1. polar orthorhombic (Pca21) ZrO2 with N on 1.56% of the anion sites and H on 1.56% of the anion sites, zero stress, Zr32O62NH supercell, single domain, axis 1 ∥ long axis, axis 3 ∥ P (fluorite reference): r²SCAN (remark: not checked against measurements) piezoelectric constant d33 -1.3 pm/V, piezoelectric constant d31 -3.5 pm/V, piezoelectric constant d32 -3.0 pm/V, piezoelectric constant d15 -3.4 pm/V, piezoelectric constant d24 8.2 pm/V, piezoelectric constant d33,f of a clamped film (along c) -3.30 pm/V
2. polar orthorhombic (Pca21) ZrO2 with La on 3.12% of the cation sites and H on 1.56% of the anion sites, stress-free, one quasi-random Zr31LaO63H cell, single domain, axis 1 the long one and 3 along the polarization as counted from fluorite: GGA-PBEsol (remark: not checked against measurements) piezoelectric constant d33 -2.6 pm/V, piezoelectric constant d31 -2.5 pm/V, piezoelectric constant d32 -2.9 pm/V, piezoelectric constant d15 -3.2 pm/V, piezoelectric constant d24 9.1 pm/V, piezoelectric constant d33,f of a clamped film (along c) -4.42 pm/V
3. polar orthorhombic (Pca21) HfO2 with N on 1.56% of the anion sites and H on 1.56% of the anion sites, zero stress, Hf32O62NH supercell, single domain, axis 1 ∥ long axis, axis 3 ∥ P (fluorite reference): HSE (remark: not checked against measurements) piezoelectric constant d33 -1.2 pm/V, piezoelectric constant d31 -3.6 pm/V, piezoelectric constant d32 -1.6 pm/V, piezoelectric constant d15 -3.1 pm/V, piezoelectric constant d24 5.3 pm/V, piezoelectric constant d33,f of a clamped film (along c) -2.64 pm/V
4. polar orthorhombic (Pca21) Hf0.5Zr0.5O2 with La on 9.38% of the cation sites and V on 9.38% of the cation sites, stress-free, one quasi-random Hf13Zr13La3V3O64 cell, single domain, axis 1 the long one and 3 along the polarization as counted from fluorite: r2SCAN+rVV10 (remark: not checked against measurements; the polar phase is strongly distorted; uncertain, as one strain is very soft; functionals disagree widely) piezoelectric constant d33 -7.7 pm/V